{"formula": "hydroxylated (101) face of α-cristobalite (SiO2) bearing 4.9 Q³ silanols per nm²", "case": "etch step (*CH2)(*O)2SiF + HF(g) + H2O(g) → (*CH2)(*O)SiF2 + *OH + H2O(g) (HF breaking the Si-O back bond, with H2O as the proton's relay; CH2 in place of one of the site's O neighbours), A_cell = 1.63 nm²", "xc": "HSE06-D3(BJ)//r2SCAN+rVV10", "remark": "not checked against measurements", "energy change on co-adsorbing the two unreacted molecules (negative means bound) [eV]": -1.26, "reaction energy ΔEr (free reactants → free products) [eV]": 0.27, "energy of the separated products relative to the separated reactants for the best site found [eV]": -0.29, "ΔE_rxn from isolated reactants to adsorbed products (before desorption) [eV]": -0.21}
{"formula": "H-Si(100) surface (2×1, 1 H on each dimer atom)", "case": "etch step (*Si)2(*SiH)SiF + HF(g) + H2O(g) → (*Si)2SiF2 + *SiH2 + H2O(g) (HF breaking the Si-Si dimer bond, with H2O as the proton's relay; biaxially strained by -2%), A_cell = 1.14 nm²", "xc": "HSE06-D3(BJ)//r2SCAN+rVV10", "remark": "not checked against measurements", "energy change on co-adsorbing the two unreacted molecules (negative means bound) [eV]": -0.73, "reaction energy ΔEr (free reactants → free products) [eV]": -1.31, "ΔE_rxn from isolated reactants to adsorbed products (before desorption) [eV]": -1.51, "desorption energy of the gas-phase product [eV]": 0.20}